Within DFT-HSE06, Y2SiTe in R-3m is found to have a heat of formation of -1.28 eV atom⁻¹. Cr₈O₂₁ in P1̄ was studied in DFT-r2SCAN, where its heat of formation equals -1.82 eV atom⁻¹. Measurements on it find a formation enthalpy of -4677.7 kJ/mol (298 K). Co₄Fe in I4/m was studied in DFT-r2SCAN, where its heat of formation equals -0.08 eV atom⁻¹. Within rev-vdW-DF2, joséite-A (Bi₄TeS₂) is found to have a heat of formation of -0.20 eV atom⁻¹.